Calculated properties

Q: What does vdW-DF-cx give for ZrNbW2N4 (P-6m2) (remark: doubtful: it includes the strain energy of another functional's geometry)?
A: The formation energy is -1.10 eV/atom.

Q: What does DFT (r2SCAN) give for orthorhombic Mg6ZrSc7 intermetallic (Amm2, no. 38)?
A: The formation energy is -0.04 eV/atom.

Task: estimate the DFT (r2SCAN) result for tetragonal distrontium stannate (P42/ncm, no. 138).
Answer: formation energy -2.68 eV/atom

Q: What does DFT-PBEsol give for orthorhombic RhNi3 intermetallic (Pmmn, no. 59)?
A: The formation energy is 0.04 eV/atom.